MACE-MPA-0 (machine-learned potential) gives CdSnGeO4 (Pmc21) (remark: doubtful: it relaxed to a cell whose proportions differ from the given one's by over 8%) an E_form of -1.41 eV/atom.